Simulation summary

With LDA, we obtain for Ag3As6C6Co (space group P-31m, no. 162) (remark: doubtful: it relaxed to a cell whose proportions differ from the given one's by over 8%) an elastic tensor component C44 of -10.84 GPa.
Calculations on ordered Hg0.25Zn0.75S0.25Te0.75 (space group R3m, no. 160) with SevenNet-l3i5 (machine-learned potential) yield an elastic tensor component C44 of 14.90 GPa, a ν (Hill average) of 0.341, an isotropic aggregate V_P of 3.287 km s⁻¹, a polycrystalline transverse sound velocity of 1.614 km s⁻¹ and a Debye temperature Θ_D from the average sound velocity of 175.8 K.
Calculations on IrKSe2 (space group R3m, no. 160) with PET-OMat-S (machine-learned potential) yield an elastic tensor component C44 of 22.21 GPa, a ν (Hill average) of 0.263, an isotropic aggregate V_P of 3.738 km s⁻¹, a polycrystalline transverse sound velocity of 2.121 km s⁻¹ and a Debye temperature Θ_D from the average sound velocity of 244.6 K.
Calculations on Pd2AuAl3 (space group P4/mmm) with PET-OMat-S (machine-learned potential) yield an elastic tensor component C44 of 55.20 GPa and a ν (Hill average) of 0.387.
Calculations on GeIrMoSi (space group P4mm, no. 99) with PET-OMat-S (machine-learned potential) yield an elastic tensor component C44 of 45.27 GPa, a ν (Hill average) of 0.391, an isotropic aggregate V_P of 4.873 km s⁻¹, a polycrystalline transverse sound velocity of 2.058 km s⁻¹ and a Debye temperature Θ_D from the average sound velocity of 285.4 K.
With GGA-PBEsol, we obtain for CuPS2Tl2 (space group I-4m2, no. 119) an elastic tensor component C44 of 30.15 GPa, a ν (Hill average) of 0.339, an isotropic aggregate V_P of 3.699 km s⁻¹, a polycrystalline transverse sound velocity of 1.826 km s⁻¹ and a Debye temperature Θ_D from the average sound velocity of 213.0 K.
With GGA-PBEsol, we obtain for ordered HgS0.4Se0.2Te0.4 (space group R3m, no. 160) an elastic tensor component C44 of 11.95 GPa, a ν (Hill average) of 0.368, an isotropic aggregate V_P of 2.917 km s⁻¹, a polycrystalline transverse sound velocity of 1.332 km s⁻¹ and a Debye temperature Θ_D from the average sound velocity of 144.5 K.
With PET-OMAD-S (machine-learned potential), we obtain for Al2BaSiSn (space group P3m1, no. 156) an elastic tensor component C44 of 9.13 GPa, a ν (Hill average) of 0.367, an isotropic aggregate V_P of 3.893 km s⁻¹, a polycrystalline transverse sound velocity of 1.783 km s⁻¹ and a Debye temperature Θ_D from the average sound velocity of 201.1 K.
With GGA-PBEsol, we obtain for Pb2S3Sn (space group P-3m1, no. 164) an elastic tensor component C44 of 51.71 GPa, a ν (Hill average) of 0.265, an isotropic aggregate V_P of 3.873 km s⁻¹, a polycrystalline transverse sound velocity of 2.189 km s⁻¹ and a Debye temperature Θ_D from the average sound velocity of 247.9 K.
With PET-OMAD-S (machine-learned potential), we obtain for YAgSe2 (space group P3m1) an elastic tensor component C44 of 9.09 GPa, a ν (Hill average) of 0.382, an isotropic aggregate V_P of 3.703 km s⁻¹, a polycrystalline transverse sound velocity of 1.618 km s⁻¹ and a Debye temperature Θ_D from the average sound velocity of 185.4 K.
With MACE-MPA-0 (machine-learned potential), we obtain for Ir3Ti5 (space group P4/mmm, no. 123) an elastic tensor component C44 of 90.09 GPa and a ν (Hill average) of 0.348.
With GGA-PBEsol, we obtain for Be2P4PbSn (space group I-4, no. 82) an elastic tensor component C44 of 58.50 GPa, a ν (Hill average) of 0.237, an isotropic aggregate V_P of 5.311 km s⁻¹, a polycrystalline transverse sound velocity of 3.118 km s⁻¹ and a Debye temperature Θ_D from the average sound velocity of 379.3 K.
With PET-OMat-S (machine-learned potential), we obtain for AsB4P2Sb (space group P-4m2, no. 115) an elastic tensor component C44 of 132.1 GPa, a ν (Hill average) of 0.159, an empirical-model Hv of 17.29 GPa, an isotropic aggregate V_P of 7.887 km s⁻¹, a polycrystalline transverse sound velocity of 5.021 km s⁻¹ and a Debye temperature Θ_D from the average sound velocity of 685.2 K.
Calculations on BiCu2Sn4 (space group R-3m, no. 166) with SevenNet-0 (machine-learned potential) yield an elastic tensor component C44 of 14.73 GPa, a ν (Hill average) of 0.406, an isotropic aggregate V_P of 2.890 km s⁻¹, a polycrystalline transverse sound velocity of 1.150 km s⁻¹ and a Debye temperature Θ_D from the average sound velocity of 132.6 K.
With PET-MAD-S 1.6 (machine-learned potential), we obtain for H4Rb2Zn (space group I4/mmm, no. 139) an elastic tensor component C44 of 8.72 GPa, a ν (Hill average) of 0.216, an isotropic aggregate V_P of 3.248 km s⁻¹, a polycrystalline transverse sound velocity of 1.956 km s⁻¹ and a Debye temperature Θ_D from the average sound velocity of 256.1 K.
With GGA-PBEsol, we obtain for InGa2Sb3 (space group P63mc) an elastic tensor component C44 of 20.56 GPa, a ν (Hill average) of 0.280, an empirical-model Hv of 3.703 GPa, an isotropic aggregate V_P of 3.778 km s⁻¹, a polycrystalline transverse sound velocity of 2.090 km s⁻¹ and a Debye temperature Θ_D from the average sound velocity of 221.8 K.